Computed values

compound & symmetry & case & functional & remark & result \\
\hline
cubic Sc2O3 & Ia-3 & F on O's site, net spin 0 μB at charge +1 and 1 μB at charge 0 & r²SCAN & such values missed their lab check & energy released on relaxing charge state +1 from the equilibrium geometry of charge state 0 to its own 1.18 eV; Huang–Rhys factor S for relaxation in charge state +1 from the geometry of charge state 0 24; effective harmonic phonon energy of the q = +1 potential energy curve in the +1/0 configuration coordinate diagram 43 meV; effective harmonic phonon energy of the q = 0 potential energy curve in the +1/0 configuration coordinate diagram 38 meV; photoluminescence linewidth at 0 K for recombination of a valence-band hole with the defect in charge state 0 0.61 eV \\
C-type lanthanum sesquioxide & - & platinum substituting for lanthanum (Pt_La), substitutional on Wyckoff letter d (multiplicity 24), surrounded by 6 oxygen atoms averaging 2.45 Å away & r2SCAN with HSE06 band edges & - & ZPL position for hole capture by a center of charge -3 2.79 eV; lattice reorganization energy λ (h⁺ capture, initial q = -3) 0.96 eV; average phonon energy for hole capture in charge state -3 57 meV; lower-bound Huang-Rhys factor for capture of a hole by the defect with charge -3 16.8; classical barrier height E_b for nonradiative h⁺ capture at q = -3 0.87 eV; photoluminescence linewidth at 300 K for recombination of a valence-band hole with the defect in charge state -3 0.62 eV \\
orthorhombic titanium monosilicide & Pnma, orthorhombic & antimony substituting for silicon (Sb_Si) & r²SCAN & - & partial charge on antimony from Bader analysis -1.16 e; atomic magnetic moment of antimony 0 μ_B; relaxation volume ΔV_rel 10.5 Å^3; shortest antimony-silicon distance 2.59 Å; shortest antimony-titanium distance 2.62 Å \\
the gas-phase silylation W((CH3)3CN)2(N(CH3)2)2 + Si2H6 → W((CH3)3CN)2(N(CH3)2)(SiH3) + SiH3N(CH3)2 & - & - & PW6B95-D3(BJ)//ωB97X-D3(BJ) & not checked against measurements & 298 K reaction enthalpy -5.3 kJ/mol \\
F⁻-induced Si–N bond scission in SiF3-NHSiH3 (a cluster representing silicon nitride) in water & - & 2 added explicit waters, c(etchant) = 1 mol/L, along the associative path & DLPNO-CCSD(T)/CBS//B3LYP-D4 plus ωB97M-V/SMD solvation & this method missed its lab check; in ωB97M-V/SMD it lies below a neighboring minimum, so is no barrier from that side & relative free energy of TS2 at 25 °C (Si-O bond formation, separated reactants taken as zero) -5.6 kJ/mol \\
tetragonal-phase (P4mm) BaTiO3 (001) capacitor with a SrO-ended SrRuO3(001) lower electrode and an Ag(001) upper electrode, shorted & - & film 17 cation planes thick, TiO2-terminated, cubic perovskite SrRuO3 and fcc Ag both strained to fit the film, abrupt interfaces and a single domain, polarized downward, reached by spontaneous polarization reversal from up & TASK on r2SCAN+rVV10 geometries & the same calculation in HSE06 missed its lab check; sensitive to spin; carriers spilled into the film in r2SCAN+rVV10, so barriers and fields reflect a pinned band edge, not the interface & electron barrier height for polarization directed away from the interface 0.01 eV; electron SBH at the interface on the head side of the polarization vector 0.23 eV; hole SBH at the interface on the tail side of the polarization vector 2.62 eV; hole injection barrier at the electrode to which the polarization points 2.39 eV \\
product complex of the gas-phase protolysis Rh(hfac)(CO)2 + H2O2 → Rh(OOH)(CO)2 + Hhfac & - & singlet; Hhfac: hexafluoroacetylacetone (enol), hfac: hexafluoroacetylacetonate & PBE0-D3(BJ)//ωB97X-D3(BJ) & not checked against measurements & H_rel (298 K, separated reactants as zero) 57.2 kJ/mol \\
reaction of the OH⁻ anion with TaO(OH)2–OTaO(OH)2 (model compound for Ta2O5) that cleaves the Ta–O linkage in water & - & reactants plus 4 explicit H2O, etchant conc. 1 M, hydrolysis route & LC-ωPBE-D3(BJ)/SMD//B3LYP-D4 & this method missed its lab check; the change with temperature is unreliable; the metal has fewer neighbors than in many solids, so may react far more easily than its film; the metal may hold too few waters; ωB97M-V's barriers on metals are below measured ones; forms with a further bridge, which can be much lower, were left out & log10 k (Eyring, per bond, k in s⁻¹, 80 °C, 1 M etchant) 4.3 \\